Simulation summary

According to HSEsol, AlB2P2Sb (P3m1) has a theoretical smallest direct gap of 1.322 eV. According to DFT-PBEsol, ordered Ga0.25Al0.75 (Cmmm) (remark: doubtful) has a mean Fermi velocity of 11.80 10⁵ m/s. According to HSEsol, CaAuSi (P-6m2) (remark: doubtful: it relaxed to a cell whose proportions differ from the given one's by over 8%) has a volume of 19.9 Å³/atom. At the PET-MAD-S 1.6 (machine-learned potential) level, CaLaIrGa (Amm2) shows a formation energy of -0.69 eV/atom. At the DFT-PBEsol level, Ba2AuO2Cl (R-3m) shows a volume of 25.2 Å³/atom. According to DFT-r2SCAN, Hf4RuCo (I422) has a density of 12.90 g/cm³, a mean distance to the nearest neighbour of 2.716 Å, a lattice constant a of 6.287 Å, a lattice constant c of 5.694 Å and a mean distance from the Hf site to its 4 nearest neighbours of 2.716 Å. At the rVV10 level, BiTeS2 (C2) shows a density of 5.443 g/cm³, a mean distance to the nearest neighbour of 2.650 Å, a lattice constant a of 17.59 Å, a lattice constant b of 4.295 Å, a lattice constant c of 7.021 Å and a β of the conventional cell of 112.8 °. According to DFT-PBEsol, NaPS2 (Cc) has a theoretical band gap of 1.63 eV. According to DFT-r2SCAN, LaAuSbH (P3m1) has a volume of 21.1 Å³/atom. According to rVV10, NbPt2Se4Te2 (C2/m) (lattice fixed to that of VPt2Se4Te2) (remark: without LO-TO splitting) has a highest zone-center phonon of 190 cm-1. At the DFT-HSE06 level, ordered Cs0.5K0.5TaO3 (Fm-3m) shows a theoretical band gap of 3.36 eV. According to DFT (LDA), Sb2Se2Te (R-3m) (remark: without LO-TO splitting) has a highest zone-center phonon of 191 cm-1. According to PET-OMat-S (machine-learned potential), Ba2Pt2RhAuB4 (C222) has a bulk modulus of 89 GPa. According to mTASK, ordered Cs0.4Rb0.6H (C2/m) (remark: doubtful) has a hole mass (harmonic mean over directions) of 1.827 m_e. At the vdW-DF3-opt1 level, NiCuTe (F-43m) shows a lowest optical phonon at the zone centre (negative if imaginary) of 123.6 cm⁻¹. According to PET-OMat-S (machine-learned potential), Mg4NiRh (Cmmm) has a bulk modulus of 62 GPa. According to r2SCAN+D3(BJ)+SOC, BeHgZn2S4 (R3m) (+1.5% [1-100] uniaxial strain) has a theoretical band gap of 1.40 eV. At the evGW0@r2SCAN level, ordered Sn0.2Si0.8 (C2/m) shows a theoretical band gap of 0.66 eV. According to DFT-PBEsol, Pb5C3Ge2 (I-4m2) has a volume of 23.3 Å³/atom. According to DFT-PBEsol, LaYSe4 (C2/m) has a volume of 27.5 Å³/atom. At the DFT (LDA) level, LaPdGe2Si (I4mm) (under biaxial strain of +1% in the (100) plane) shows a volume of 19.0 Å³/atom. At the DFT-r2SCAN level, BeZn5S4Se2 (P3m1) shows an electron effective mass of 0.20 m_e. At the HSE06+D3(BJ) level, ordered In0.75Ga0.25Se0.5S0.5 (R3m) shows a theoretical smallest direct gap of 1.496 eV. At the DFT-PBEsol level, ordered Hg0.75Zn0.25S0.5Te0.5 (Pmm2) shows a lowest optical phonon at the zone centre (negative if imaginary) of 11.87 cm⁻¹.